Calculated properties

Compound  Case  Method  Remark  Result
the gas-phase reaction Si(CH3)3(OCH3) + SiH(OSiH3)3 → Si(CH3)3(Si(OSiH3)3) + CH3OH  second reactant: a molecular model of a hydride; surface modeled: silica  PW6B95-D3(BJ)//ωB97X-D3(BJ)  not checked against measurements  activation enthalpy at 298 K (from separated reactants, singlet path) 264.0 kJ/mol
gas-phase reaction W(OEt)6 + NH3 → W(NH2)(OEt)5 + EtOH  -  ωB97M-V//PBE0-D3(BJ)  not checked against measurements; the barrier from the reactants' complex may be much higher  activation enthalpy at 298 K (one step, from separated reactants) 102.9 kJ/mol; Gibbs energy of activation at 298 K and 1 bar (one step, from separated reactants) 155 kJ/mol; Gibbs energy of activation at 500 K and 1 bar (one step, from separated reactants) 189 kJ/mol; Gibbs energy of activation at 700 K and 1 bar (one step, from separated reactants) 222 kJ/mol